Computed values

* Ba₂ZrO₂Se₂ (space group No. 139): DD-RSH-CAM+SOC computed smallest direct gap 2.875 eV
* LaScH₂I₄ (space group No. 12): vdW-DF-C09 computed smallest direct gap 2.285 eV
* Y₃Pd₂In₃ (space group No. 189): HSEsol volume 22.7 Å³/atom
* Ga₄Se₃S (space group No. 8): r2SCAN+D3(BJ) volume 23.7 Å³/atom
* Lu₃CuO₆ (space group No. 2), +3% [010] uniaxial strain: DFT-r2SCAN energy relative to the unstrained cell 9.610 meV/atom, uniaxial stress, positive in tension 8.885 GPa
* YB₂C (space group No. 51): DFT-HSE06 density of states within about 0.2 eV of the Fermi level 0.196 states/eV per atom
* Nb₂PdTe₄ (space group No. 12): optB86b-vdW density of states within about 0.2 eV of the Fermi level 0.576 states/eV per atom
* YZrSbO₆ (space group No. 149): DFT-HSE06 computed band gap 4.95 eV
* C₇H₈O₂Te (space group No. 2): DD-r2SCANH+SOC computed smallest direct gap 4.397 eV
* PtCu₂Al₃ (space group No. 123): SevenNet-0 (machine-learned potential) lowest optical phonon at the zone centre (negative if imaginary) 59.07 cm⁻¹
* K₂SrZn₂Se₃S (space group No. 2): DFT-HSE06 density 3.720 g/cm³, mean distance to the nearest neighbour 2.675 Å, lattice constant a 8.037 Å, lattice constant b 8.323 Å, lattice constant c 8.381 Å
* Cr6CoRh (space group P-4m2): DFT-PBEsol formation energy 0.05 eV/atom
* scheelite strontium tungstate (space group No. 88), (110) in-plane biaxial strain of -3.6%, no out-of-plane cell relaxation: PET-OMAD-S (machine-learned potential) energy relative to the unstrained cell 20.39 meV/atom, mean in-plane stress, positive in tension -6.759 GPa
* HfVPb₃S₁₀ (space group No. 156): r2SCAN+D3(BJ) density of states within about 0.4 eV of the Fermi level 0.231 states/eV per atom, spin polarisation near the Fermi level 70.00 %, largest spin moment on one atom 1.566 μB
* CaMgSb₂ (space group No. 139): DFT-r2SCAN (remark: without LO-TO splitting) highest zone-center phonon 289 cm-1
* C₆H₁₁AuCl₂S₃ (space group No. 19): r2SCAN+D3(BJ) (remark: doubtful: the cell isn't fully relaxed) electron effective mass 2.26 m_e
* Sb₂AsS₂ (space group No. 12), under biaxial strain of +3% in the (100) plane: HSE06+D3 lattice constant a 10.82 Å, lattice constant b 4.050 Å, lattice constant c 12.84 Å, density 5.061 g/cm³, mean distance to the nearest neighbour 2.445 Å, shortest distance from As to its first shell of neighbours 2.426 Å [measured: unstrained Sb2AsS2 (pääkkönenite, C2/m): density = 5.21 g/cm³ (calculated from X-ray cell)]
* C₄H₄TlI₃N₂ (space group No. 2), +1.5% [010] uniaxial strain: GW (G₀W₀@r2SCAN) computed smallest direct gap 4.035 eV
* Pd2Te3 (space group R-3m): r2SCAN+rVV10 lattice constant a 3.992 Å, lattice constant c 25.14 Å, density 8.554 g/cm³, mean distance to the nearest neighbour 2.705 Å
* orthorhombic SrCuO₂: DFT-r2SCAN density of states within about 0.2 eV of the Fermi level 0.361 states/eV per atom, spin polarisation near the Fermi level -68.59 %, largest spin moment on one atom 0.566 μB
* ZrTiIr₄Cu₂ (space group No. 123), under biaxial strain of +2% in the (100) plane: SOGGA11 density of states within about 0.4 eV of the Fermi level 0.741 states/eV per atom
* SnSi₄C₅ (space group No. 8): GFN1-xTB (tight binding) shear modulus (Hill average) 121.8 GPa, Young's modulus (Hill average) 302.4 GPa, Poisson's ratio (Hill average) 0.241, Vickers hardness (empirical estimate) 18.39 GPa, longitudinal speed of sound in a polycrystal 9.259 km/s
* Cr₃GaN (space group No. 63): PBEsol+DMFT largest lasting moment of a d shell in the paramagnet 0.686 μB, largest instantaneous moment of a d shell 2.139 μB, mass enhancement of the quasiparticles 1.720
* Sr₂FeZnO₆ (space group No. 225): DFT-PBEsol formation energy -1.93 eV/atom